An H atom (of a hydroxyl; nearest O at 0.974 and 2.20 Å; its O has In at 2.19 Å (which has 5 O), In at 2.19 Å (6 O), In at 2.30 Å (5 O)) at an O vacancy holding two H (charge +2; as one H on metal and a hydroxyl; the missing O was bonded to 2 In and 1 Zn; nearest metals In at 2.1 Å, Zn at 2.1 Å, In at 2.2 Å, Ga at 2.9 Å and Zn at 3.4 Å) in InGaZnO4 (amorphous, quench rate = 3 K/ps) was studied in HSE06 on r2SCAN geometries (remark: such values missed their lab check, which had only other elements; a learned potential made the glass), where its NQCC C_Q for ²H equals 0.277 MHz and its EFG asymmetry parameter η equals 0.05.
Within LAK on r2SCAN geometries, an H atom (of a hydroxyl; nearest O at 0.990 and 1.62 Å; its O has Ga at 1.86 Å (which has 4 O), Ga at 2.18 Å (5 O)) at interstitial H (charge -1; as a hydroxyl; nearest metals Ga at 2.5 Å, Ga at 2.6 Å, Ga at 2.6 Å, In at 2.9 Å and In at 2.9 Å) in amorphous multicomponent oxide with In, Ga and Zn cations in a mole ratio of 2:3:1 (remark: such values missed their lab check, which had only other elements; a learned potential made the glass; it may ionize in a larger cell; metals trap two of the electrons, and in HSE06 such forms are almost never as stable as charge +1) is found to have a NQCC C_Q for ²H of 0.210 MHz and an EFG asymmetry parameter η of 0.05.
An H atom (neighbours Zn at 1.60 Å (which has 3 O), Zn at 1.73 Å (4 O); nearest O at 2.71 and 2.76 Å) at an O vacancy holding two H (charge +2; as one H on metal and a hydroxyl; the missing O was bonded to 2 In and 2 Zn; nearest metals Zn at 1.8 Å, Zn at 2.3 Å, In at 2.5 Å, In at 2.6 Å and Zn at 2.8 Å) in a-InZnO (In:Zn = 1:3) was studied in LAK on r2SCAN geometries (remark: such values missed their lab check, which had only other elements; a learned potential made the glass; the sign means little, as η is near 1), where its NQCC C_Q for ²H equals 0.050 MHz and its EFG asymmetry parameter η equals 0.89.
An H atom (neighbours Ga at 1.64 Å (which has 4 O), In at 1.80 Å (5 O); nearest O at 2.31 and 2.56 Å) at interstitial H (charge -1; as H on metal; nearest metals Ga at 1.6 Å, In at 1.8 Å, Ga at 3.3 Å, In at 3.3 Å and In at 3.5 Å) in a-InGaO (In:Ga = 1:1) was studied in LAK on r2SCAN geometries (remark: such values missed their lab check, which had only other elements; a learned potential made the glass; usually not the lowest form at this charge; includes a lasting rearrangement of the glass), where its NQCC C_Q for ²H equals 0.109 MHz and its EFG asymmetry parameter η equals 0.09.
Within LAK on r2SCAN geometries, an H atom (of a hydroxyl; nearest O at 1.021 and 1.49 Å; its O has In at 2.20 Å (which has 5 O), In at 2.32 Å (4 O), In at 2.33 Å (6 O)) at interstitial H (charge -1; as a hydroxyl; nearest metals In at 2.5 Å, In at 2.7 Å, Ga at 2.8 Å, In at 2.8 Å and In at 2.9 Å) in amorphous multicomponent oxide with In, Ga and Zn cations in a mole ratio of 2:2:1 (remark: such values missed their lab check, which had only other elements; a learned potential made the glass; metals trap two of the electrons, and in HSE06 such forms are almost never as stable as charge +1) is found to have a NQCC C_Q for ²H of 0.144 MHz and an EFG asymmetry parameter η of 0.11.
An H atom (of a hydroxyl; nearest O at 0.989 and 1.71 Å; its O has Ga at 2.01 Å (which has 5 O), Ga at 2.12 Å (6 O), In at 2.26 Å (5 O)) at interstitial H (charge +1; as a hydroxyl; nearest metals Ga at 2.4 Å, Ga at 2.5 Å, Ga at 2.6 Å, Ga at 2.6 Å and In at 2.7 Å) in amorphous multicomponent oxide with In, Ga and Zn cations in a mole ratio of 1:4:1 was studied in r2SCAN meta-GGA (remark: such values missed their lab check, which had only other elements; a learned potential made the glass), where its NQCC C_Q for ²H equals 0.219 MHz and its EFG asymmetry parameter η equals 0.06.
Within LAK on r2SCAN geometries, an H atom (neighbours Ga at 1.62 Å (which has 4 O); nearest O at 2.58 and 2.63 Å) at an O vacancy holding one H (charge -1; as H on metal; the missing O was bonded to 3 Ga; nearest metals Ga at 1.8 Å, Ga at 2.4 Å, Ga at 2.5 Å, Ga at 2.6 Å and Zn at 3.0 Å) in amorphous Ga-Zn oxide (Ga:Zn = 2:1) (remark: such values missed their lab check, which had only other elements; a learned potential made the glass; metals trap two of the electrons, and in HSE06 such forms are almost never as stable as charge +1) is found to have a NQCC C_Q for ²H of 0.062 MHz and an EFG asymmetry parameter η of 0.13.
An H atom (neighbours Zn at 1.63 Å (which has 3 O), In at 2.10 Å (5 O); nearest O at 2.54 and 2.57 Å) at interstitial H (charge -1; as H on metal; nearest metals Zn at 1.6 Å, In at 2.1 Å, Zn at 2.6 Å, Zn at 2.7 Å and Zn at 3.1 Å) in amorphous multicomponent oxide with In, Ga and Zn cations in a mole ratio of 3:1:2 was studied in r2SCAN meta-GGA (remark: such values missed their lab check, which had only other elements; a learned potential made the glass; usually not the lowest form at this charge), where its NQCC C_Q for ²H equals 0.056 MHz and its EFG asymmetry parameter η equals 0.27.
An H atom (neighbours Ga at 1.61 Å (which has 5 O); nearest O at 2.51 and 2.71 Å) at interstitial H (charge -1; as H on metal; nearest metals Ga at 1.6 Å, Ga at 2.6 Å, Ga at 3.1 Å, Ga at 3.2 Å and Ga at 3.3 Å) in a-InGaO (In:Ga = 1:5) was studied in HSE06 on r2SCAN geometries (remark: such values missed their lab check, which had only other elements; a learned potential made the glass; usually not the lowest form at this charge), where its NQCC C_Q for ²H equals 0.062 MHz and its EFG asymmetry parameter η equals 0.06.
An H atom (of a hydroxyl; nearest O at 0.981 and 2.07 Å; its O has Ga at 1.88 Å (which has 4 O), Zn at 1.97 Å (4 O), Zn at 2.39 Å (5 O)) at interstitial H (charge +1; as a hydroxyl; nearest metals Ga at 2.3 Å, Zn at 2.4 Å, Zn at 2.7 Å, Zn at 2.7 Å and Ga at 3.2 Å) in amorphous In-Ga-Zn oxide (In:Ga:Zn = 1:3:2) was studied in LAK on r2SCAN geometries (remark: such values missed their lab check, which had only other elements; a learned potential made the glass), where its NQCC C_Q for ²H equals 0.247 MHz and its EFG asymmetry parameter η equals 0.08.
An H atom (of a hydroxyl; nearest O at 0.980 and 1.97 Å; its O has Ga at 2.03 Å (which has 5 O), In at 2.30 Å (4 O)) at interstitial H (charge -1; as a hydroxyl; nearest metals Ga at 2.4 Å, Ga at 2.7 Å, In at 2.7 Å, Ga at 2.8 Å and Ga at 3.1 Å) in amorphous multicomponent oxide with In, Ga and Zn cations in a mole ratio of 2:1:1 was studied in LAK on r2SCAN geometries (remark: such values missed their lab check, which had only other elements; a learned potential made the glass; the structure isn't a minimum in HSE06; it may ionize in a larger cell; metals trap two of the electrons, and in HSE06 such forms are almost never as stable as charge +1), where its NQCC C_Q for ²H equals 0.249 MHz and its EFG asymmetry parameter η equals 0.05.